Computed values

Within r2SCAN, N on C's site next to interstitial C in C [Fd-3m] (in its lowest form at each charge) is found to have a relaxation volume (charge -1, Fermi level at the valence band top) of 10.3 Å³, a relaxation volume (charge -1, Fermi level at the conduction band bottom) of 9.4 Å³, a slope of the formation energy with tensile biaxial strain in the (001) plane (charge -1, Fermi level at the valence band top, minimum over orientations) of -738 meV/%, a slope of the formation energy with tensile biaxial strain in the (001) plane (charge -1, Fermi level at the valence band top, maximum over orientations) of -72 meV/%, a slope of the formation energy with tensile strain under uniaxial stress along [110] (charge -1, Fermi level at the valence band top, minimum over orientations) of -364 meV/% and a slope of the formation energy with tensile strain under uniaxial stress along [110] (charge -1, Fermi level at the valence band top, maximum over orientations) of -13 meV/%. Within r²SCAN-D4//ωB97X-D3(BJ), the gas-phase reaction MoCl5 + Si(OH)2(OSiH3)2 → Mo(OSi(OH)(OSiH3)2)Cl4 + HCl (second reactant: a molecular model of a geminal silanol; surface modeled: silica) (remark: not checked against measurements) is found to have a reaction enthalpy at 298 K of -40.8 kJ/mol. atomic H adsorbed on TiN(111), with a full layer of O in the places of the next N, and H on one O in three (coverage 1.08 per nm²) was studied in vdW-DF2 (remark: an idealized termination; at best metastable, as a reacted form is lower in r2SCAN+rVV10), where its shortest bond from adsorbate H to surface O equals 0.97 Å. electron-attachment-induced dissociation of gaseous AsI into As⁻ and a neutral iodine atom was studied in PBE0-D3(BJ)//ωB97X-D3(BJ) (remark: not checked against measurements), where its thermochemical threshold energy at 0 K equals 1.43 eV. An In atom (bonded to 6 O; to 5 O without the defect; 3.76 Å from the defect) at an O vacancy holding one H (charge -1; as H on metal; the missing O was bonded to 1 In, 1 Ga and 2 Zn; nearest metals Zn at 2.0 Å, In at 2.1 Å, Zn at 2.3 Å, Ga at 2.4 Å and Zn at 2.9 Å) in amorphous phase of In-Ga-Zn-O with 5:1:6 cation stoichiometry was studied in LAK on r²SCAN geometries (remark: such values missed their lab check, which had only other elements; a learned potential made the glass; it may ionize in a larger cell; metals trap two of the electrons, and in HSE06 such forms are almost never as stable as charge +1; the sign means little, as η is near 1), where its quadrupole coupling C_Q of ¹¹⁵In equals -171 MHz. Within HSE06, interstitial H in non-crystalline In-Zn oxide of metal ratio In:Zn = 2:1 (168-atom sample no. 3) (remark: a learned potential made the glass; not checked against measurements; the RPA puts such levels lower in energy) is found to have a transition level below conduction band (+1/-1, between each charge's most stable site, counting only the hydride at -1) of -1.41 eV and a transition level below conduction band (+1/-1, between each charge's most stable site) of -0.83 eV. Within LAK on r²SCAN geometries, a Zn atom (bonded to 4 O; 3.60 Å from the defect) at an O vacancy holding one H (charge +1; as H on metal; the missing O was bonded to 3 In and 1 Zn; nearest metals Zn at 1.9 Å, In at 2.2 Å, In at 2.4 Å, In at 2.6 Å and In at 3.5 Å) in amorphous phase of In-Ga-Zn-O with 2:1:1 cation stoichiometry (remark: such values missed their lab check; a learned potential made the glass) is found to have a quadrupole coupling C_Q of ⁶⁷Zn of 24.5 MHz. Within scalar-relativistic PBE0, the B–Ag pair (neutral atoms, isolated) (lowest electronic state found, head-on collision, by centre-of-mass energy) (remark: not checked against measurements) is found to have a distance of closest approach (at 1 eV) of 1.530 Å, a distance of closest approach (at 3 eV) of 1.427 Å, a distance of closest approach (at 10 eV) of 1.239 Å, a distance of closest approach (at 30 eV) of 1.026 Å, a distance of closest approach (at 100 eV) of 0.796 Å and a distance of closest approach (at 300 eV) of 0.597 Å. the product complex of the gas-phase ligand exchange TiI4 + Zn(C2H5)2 → Ti(C2H5)I3 + Zn(C2H5)I (singlet) was studied in ωB97X-D3(BJ), where its I-Zn Mayer bond order (shorter additional bond between the two reactants) equals 0.47, its I-Zn distance (longer additional bond between the two reactants) equals 2.83 Å, its I-Zn Mayer bond order (longer additional bond between the two reactants) equals 0.31 and its total Hirshfeld charge on the first reactant's atoms equals -0.14 e. nickel ad-atom on a single freestanding sheet of 2H-phase MoS$_2$ was studied in HSE06 (remark: such values missed their lab check), where its transition level above valence band (+1/0) equals 0.96 eV, its transition level below conduction band (+1/0) equals 1.26 eV and its transition level relative to the vacuum level (+1/0) equals -5.42 eV. Within HSE06, a defect pair of indium on a lattice site and indium on a lattice site in diamond cubic silicon (charge -1, spin 1/2, about D3d symmetry, nucleus: Si with 4 Si at 2.34 to 2.37 Å, 3.71 Å from the atom with the most spin, mean of 6 alike) is found to have a net spin on the atom (in its Voronoi cell) of 0.026 electrons, a net s spin on the atom (in its PAW sphere) of 0.002 electrons, a net p spin on the atom (in its PAW sphere) of 0.008 electrons and a net d spin on the atom (in its PAW sphere) of 0.002 electrons. Within rev-vdW-DF2, the reaction RhF6(g) + 3 [AlH(CH3)2]2(g) → Rh(s) + 1/2 Al(CH3)3(g) + 5 Al(CH3)2F(g) + 1/2 Al(CH3)F2(g) + 3 H2(g) (remark: this method missed its lab check, putting depositions too far uphill) is found to have an electronic reaction energy of -13.90 eV, a reaction free energy with each gas at 1 bar (200 °C) of -17.88 eV, a reaction free energy with each gas at 1 bar (300 °C) of -18.66 eV and a reaction free energy with each gas at 1 bar (400 °C) of -19.44 eV. Within binary-encounter-Bethe (BEB) theory on Hartree-Fock orbitals with an ωB97M-V threshold, gaseous CHBr2 (name: dibromomethyl radical) (remark: not checked against measurements) is found to have a total electron-impact ionization cross section at 70 eV of 10.0 Å², a total electron-impact ionization cross section at 100 eV of 9.44 Å², a total electron-impact ionization cross section at 200 eV of 7.15 Å², a total electron-impact ionization cross section at 500 eV of 4.04 Å² and a total electron-impact ionization cross section at 1000 eV of 2.41 Å². Within r2SCAN, Sc,Nb-codoped polar orthorhombic Hf$_{0.5}$Zr$_{0.5}$O$_2$ (Pca2₁) with 12.5% Sc and 12.5% Nb on the cation sites (stress-free, one quasi-random Hf12Zr12Sc4Nb4O64 cell, lowest unconstrained path found for polarization reversal in 32 formula units) (remark: not checked against measurements) is found to have a switching barrier of 44.4 meV per formula unit. Within HSE06 on r²SCAN geometries, an In atom (bonded to 5 O; 3.74 Å from the defect) at an O vacancy holding one H (charge -1; as H on metal; the missing O was bonded to 1 Ga and 3 Zn; nearest metals Zn at 1.7 Å, Zn at 1.8 Å, Zn at 2.3 Å, Ga at 2.8 Å and In at 3.5 Å) in amorphous In-Ga-Zn oxide (In:Ga:Zn = 1:2:1) (remark: such values missed their lab check, which had only other elements; a learned potential made the glass; metals trap two of the electrons, and in HSE06 such forms are almost never as stable as charge +1) is found to have a quadrupole coupling C_Q of ¹¹⁵In of -160 MHz. interstitial O in non-crystalline In-Zn oxide of metal ratio In:Zn = 1:3 (at a site where it rests at charge 0 as a peroxide ion, with O bonded to Zn at 1.95 Å, In at 2.21 Å, and O bonded to Zn at 1.95 Å, Zn at 2.06 Å, Fermi level at the conduction band minimum, against ½O2) was studied in DD-PBE0 (remark: a learned potential made the glass; not checked against measurements, and a related check on crystals missed; a single hole may be bound too weakly; one site in one model; includes a lasting rearrangement of the glass), where its formation energy (charge -1) equals 0.74 eV.